bare, unpassivated (110) RuAl, Ge atom (in ClGe; bonded to Cl, and to 2 Ru of the surface) of reacted GeCl4 (split into ClGe (on Ru) and 3 × Cl (on Al and Ru)), at a coverage of 1.00/nm² by r2SCAN+rVV10 (remark: other products may be lower) => d(Ge–Cl) 2.15 angstrom, length of the shortest bond from germanium to surface ruthenium 2.30 angstrom, Ge-Ru bond length to surface (max) 2.42 angstrom, height z (z = 0 at the top heavy atom of the adsorbate-free surface) 1.9 angstrom